With r²SCAN, we obtain for BaNa2O7P2 in R32, no. 155 an n-type DOS effective mass of 0.60 mₑ, a NC (300 K) of 1.2e+19 cm⁻³, an energy separation to the next conduction band of 2.14 eV, a valence-band hole effective mass of 10 mₑ, a hole DOS effective mass of 16 mₑ and an effective density of states in the valence band at 300 K of 1.5e+21 cm⁻³.
With r²SCAN+U, we obtain for F6MoRbSr in Imma, no. 74 an n-type DOS effective mass of 1.1 mₑ, a NC (300 K) of 2.8e+19 cm⁻³, a splitting between the lowest CB and the next like-spin CB of 0.74 eV, an energy separation to the opposite-spin conduction band minimum of 0.17 eV, a hole DOS effective mass of 25 mₑ and an effective density of states in the valence band at 300 K of 3.2e+21 cm⁻³.
With r²SCAN, we obtain for N8O6P6Sr3 in P-3, no. 147 an n-type DOS effective mass of 0.72 mₑ, a NC (300 K) of 1.5e+19 cm⁻³, an energy separation to the next conduction band of 0.59 eV, a valence-band hole effective mass of 1.5 mₑ, a hole DOS effective mass of 3.3 mₑ and an effective density of states in the valence band at 300 K of 1.5e+20 cm⁻³.
With r²SCAN+rVV10, we obtain for Br6PuSrTl in P-31c, no. 163 an n-type DOS effective mass of 15 mₑ, a NC (300 K) of 1.4e+21 cm⁻³, a splitting between the lowest CB and the next like-spin CB of 0.00 eV, an energy separation to the opposite-spin conduction band minimum of 1.65 eV, a hole DOS effective mass of 22 mₑ and an effective density of states in the valence band at 300 K of 2.6e+21 cm⁻³.
With r²SCAN+U+rVV10, we obtain for Be2Cl8MnRb in P-1, no. 2 an n-type DOS effective mass of 1.9 mₑ, a NC (300 K) of 6.4e+19 cm⁻³, an energy separation to the opposite-spin conduction band minimum of 2.98 eV, a valence-band hole effective mass of 2.2 mₑ, a hole DOS effective mass of 2.5 mₑ and an effective density of states in the valence band at 300 K of 9.7e+19 cm⁻³.
Calculations on BaSSe2 in Cc, no. 9 with r²SCAN+rVV10 yield an n-type DOS effective mass of 2.1 mₑ, a NC (300 K) of 7.5e+19 cm⁻³, an energy separation to the next conduction band of 0.52 eV, a valence-band hole effective mass of 0.87 mₑ, a hole DOS effective mass of 1.7 mₑ and an effective density of states in the valence band at 300 K of 5.4e+19 cm⁻³.
Calculations on Cd2GaLiSe4 in I-4, no. 82 with r²SCAN+rVV10 yield an n-type DOS effective mass of 0.17 mₑ, a NC (300 K) of 1.7e+18 cm⁻³, an energy separation to the next conduction band of 1.54 eV, a valence-band hole effective mass of 0.86 mₑ, a hole DOS effective mass of 2.1 mₑ and an effective density of states in the valence band at 300 K of 7.7e+19 cm⁻³.
With r²SCAN+rVV10, we obtain for Br6KNpSr in P-31c, no. 163 an n-type DOS effective mass of 22 mₑ, a NC (300 K) of 2.5e+21 cm⁻³, a splitting between the lowest CB and the next like-spin CB of 0.00 eV, a hole DOS effective mass of 16 mₑ, an effective density of states in the valence band at 300 K of 1.6e+21 cm⁻³ and an E(VB) − E(VB−1) in the spin channel of the valence-band maximum of 0.00 eV.
Calculations on Cl5Cs2Cu in I4mm, no. 107 with r²SCAN+rVV10 yield an n-type DOS effective mass of 9.8 mₑ, a NC (300 K) of 7.7e+20 cm⁻³, an energy separation to the next conduction band of 4.42 eV, a valence-band hole effective mass of 2.3 mₑ, a hole DOS effective mass of 2.5 mₑ and an effective density of states in the valence band at 300 K of 9.8e+19 cm⁻³.
With r²SCAN+rVV10, we obtain for K2Tl2PbCl6 in C2/m an n-type DOS effective mass of 0.81 mₑ, a NC (300 K) of 1.8e+19 cm⁻³, an energy separation to the next conduction band of 0.67 eV, a valence-band hole effective mass of 1.8 mₑ, a hole DOS effective mass of 5.2 mₑ and an effective density of states in the valence band at 300 K of 2.9e+20 cm⁻³.
With r²SCAN+rVV10, we obtain for Ca4AsI5 in C2/m an n-type DOS effective mass of 1.4 mₑ, a NC (300 K) of 4e+19 cm⁻³, an energy separation to the next conduction band of 0.35 eV, a valence-band hole effective mass of 1.1 mₑ, a hole DOS effective mass of 2.0 mₑ and an effective density of states in the valence band at 300 K of 7.3e+19 cm⁻³.
With r²SCAN+rVV10, we obtain for NaNp2S6Tl3 in C2/m, no. 12 an n-type DOS effective mass of 6.0 mₑ, a NC (300 K) of 3.7e+20 cm⁻³, a splitting between the lowest CB and the next like-spin CB of 0.07 eV, a valence-band hole effective mass of 1.1 mₑ, a hole DOS effective mass of 1.4 mₑ and an effective density of states in the valence band at 300 K of 4.3e+19 cm⁻³.